First-principles data

CaZn2N2 (No. 164)
functional: vdW-DF-cx
ΔHf: -0.54 eV/atom

α-Bi2O2(SeO3)
functional: GGA-PBEsol
ΔHf: -1.18 eV/atom
experiment: formation enthalpy -959.49 kJ/mol (298.15 K, determinations scatter widely, none recommended, calorimetry)